Calculated properties

crystal & case & method & remark & result \\
\hline
P21/c Hf$_{0.5}$Zr$_{0.5}$O$_2$ with 12.5% of the cations replaced by C & fully relaxed Hf$_{14}$Zr$_{14}$C$_4$O$_{64}$ supercell, one special quasi-random structure & GGA-PBEsol & not checked against measurements & orientationally averaged ε$_∞$ 4.73 \\
Al(CH$_3$CH(CH$_2$)CH$_3$)Br dissociation to Al(CH$_3$CH(CH$_2$)CH$_3$) + Br on γ-TiAl(110) (Al-terminated, all species adsorbed) & - & RPBE//rev-vdW-DF2 & this method puts whole depositions too far uphill & energy of reaction with all species adsorbed separately 0.01 eV \\
4H-SiC & interstitial tungsten atom ($\mathrm{W_{i}}$), energetically preferred configuration in each charge state & HSE & not checked against measurements & lowest principal elastic dipole moment at charge +2 and E$_F$ = E$_v$ (positive sign: defect expands the lattice) 16.4 eV; median eigenvalue of P$_{ij}$ for q = +2 and E$_F$ = E$_v$ (positive = lattice expansion) 25.1 eV; highest principal component of the elastic dipole tensor, P$_{max}$ (charge state +2, Fermi level at the valence band maximum, positive for expansion of the host) 25.5 eV \\
amorphous InGaZnO$_4$ cooled from the melt at 270 K/ps & Zn atom (neighbours O at 1.86, 1.94, 2.08 and 2.11 Å; nearest metal In at 3.02 Å; 2.69 Å from the defect) at an O vacancy (charge +2; the missing O was bonded to 1 In, 1 Ga and 1 Zn; nearest metals In at 2.6 Å, Zn at 2.7 Å, Zn at 2.8 Å, Ga at 2.9 Å and In at 3.1 Å) & LAK on r²SCAN geometries & such values missed their lab check; a learned potential made the glass; includes a lasting rearrangement of the glass & nuclear quadrupole coupling constant C_Q of ⁶⁷Zn 45.1 MHz; quadrupole asymmetry parameter η 0.63 \\